Simulation summary

Compound, Symmetry, System, Theory, Result
K3CuSb2, "P21, monoclinic", without spin polarization, DFT (r2SCAN), volume per atom 35 Å³ per atom
Ta2Mo2C3(01-15) slab, "R-3m, rhombohedral", -, DFT (r2SCAN), work function Φ 3.7 eV
Pb3CdZn2O6(OH)6, "P21/c, monoclinic", -, DFT (r2SCAN), electronic contribution to the dielectric constant from r2SCAN 4.98
MnAlSi, "P4/mmm, tetragonal", -, DFT (r2SCAN), volume per atom 12 Å³ per atom
Rb2HgP, "R-3m, rhombohedral", -, r²SCAN+rVV10, density 4.52 g/cm³; decomposition energy (negative if stable) 45 meV per atom; atomisation energy per atom 1.87 eV per atom; density of states at the Fermi level 0.09 per eV per atom
CoRhBi, "P4/nmm, tetragonal", -, r²SCAN+rVV10, largest site-resolved magnetic moment 2.04 μB; net magnetization 0.51 T; absolute value of the spin polarization at E_F 32 %
ordered BeSnAs1.5P0.5(101) slab, "C2, monoclinic", -, r²SCAN+rVV10, E_vac − E_VBM 5.2 eV
Ni2AuF6, P21/c, -, r²SCAN+U, "largest site-resolved magnetic moment 1.72 μB; net magnetization 0.00 T; lowest energy among non-FM spin configurations, referenced to FM -30 meV per magnetic atom"
NaFeMoO5, "P3m1, trigonal", -, r²SCAN+U, "largest site-resolved magnetic moment 3.85 μB; net magnetization 0.00 T; lowest energy among non-FM spin configurations, referenced to FM -195 meV per magnetic atom"
YCu3O6, C2/c, -, DFT (r2SCAN), volume per atom 11 Å³ per atom
CrVTe4, P21/c, -, r²SCAN+rVV10, "largest site-resolved magnetic moment 2.89 μB; net magnetization 0.39 T; absolute value of the spin polarization at E_F 18 %; lowest energy among non-FM spin configurations, referenced to FM 15 meV per magnetic atom"
MgTcO3, R3c, -, DFT (r2SCAN), formation energy -2.2 eV per atom
Ga2O, Pc, -, DFT (r2SCAN), volume per atom 16 Å³ per atom
VI3, "P63/mcm, hexagonal", -, r²SCAN+U+rVV10, stabilization energy of the best altermagnetic state over the best non-altermagnetic state -9.6 meV per magnetic atom
Rb2Mg3GeP4, "C222, orthorhombic", -, hybrid DFT (HSE06), calculated lowest direct bandgap 2.02 eV
FeInO3, Pnma, (121) surface, DFT (r2SCAN), E_vac − E_VBM 5.9 eV